zinc metasilicate (ZnSiO3) (Ibam)
functional: GW (G₀W₀@r²SCAN)
calculated max. energy gap near E_F: 6.313 eV
calculated energy separation between the highest filled and lowest empty states: 6.313 eV

Co2PdSi2 (P4/mbm), Bi substituting for Si, 1 in 12
functional: r²SCAN
unit-cell parameter a: 6.713 angstrom
unit-cell edge length c: 2.666 angstrom
average nearest-neighbor distance at the 11-coordinate dopant site: 2.640 angstrom
relative change in mean atomic volume: 4.279 %